Computed values

We ran r²SCAN on the (101) surface of Pd5GeSb in P4/mmm and found that its workfunction is 4.51 eV.